formula, space group, case, functional, remark, result
Sc4BSe3, Cmmm, (201) slab, RPBE, -, RPBE-calculated oxygen adsorption energy ΔE_O* -1.848 eV
LiMgAu, P3m1, -, HSE06, -, theoretical VBM–CBM gap 0.00 eV
NiZnGa, I4/mmm, "(001) slab, NM calculation", r²SCAN+rVV10, -, E_vac − EF 3.64 eV
Ba13Nb14O42, P-1, -, HSE06, -, magnetic moment 0.06 Bohr magnetons per atom
HfTiZnN, Cmcm, -, r²SCAN, -, shear modulus μ 114 GPa; Young's modulus 280 GPa
Ca2Sb2O7, Imma, -, r²SCAN, -, mass density 5.16 g/cm3; formation energy with respect to competing phases -79 meV per atom; E_coh 4.98 eV atom⁻¹
InGeS3, P-31m, -, r²SCAN, -, theoretical VBM–CBM gap 1.56 eV
FeIrO4, I41md, -, r²SCAN, -, first-step weight loss due to O2 release 1.5 %
ScTi2N2, Immm, (103) slab, RPBE, "on (103), nearest to Ti", RPBE activation energy for N2 dissociation from the gas phase 0.01 eV
Y3AgS, Pnma, "neutral Ag vacancy, Ag-rich", r²SCAN, -, defect formation enthalpy ΔHf 1.40 eV
La3NdO6, R-3, -, HSE06, 4f levels left out, theoretical VBM–CBM gap 5.11 eV
Ba2Mg2P3, C2/m, -, r²SCAN+rVV10, -, bulk modulus 51 GPa
inverse Heusler Fe2CoSi, F-43m, -, PBEsol, -, shear modulus μ 104 GPa; Young's modulus 274 GPa
Zn3(AsO4)2, P21/c, -, HSE06, -, theoretical VBM–CBM gap 4.35 eV
In2TiO5, Pnma, "neutral missing O atom, O-rich limit", r²SCAN, -, defect formation enthalpy ΔHf 4.54 eV
SrTiV2O8, C2/m, -, HSE06, -, theoretical lowest direct bandgap 3.90 eV; theoretical band gap including spin-orbit coupling 3.82 eV